Computed values

gas-phase dissociation TeH(OEt)⁻ → Te(OEt) + H⁻
functional: ωB97M-V//ωB97X-D3(BJ)
remark: not checked against measurements
dissociation energy at 0 K: 2.58 eV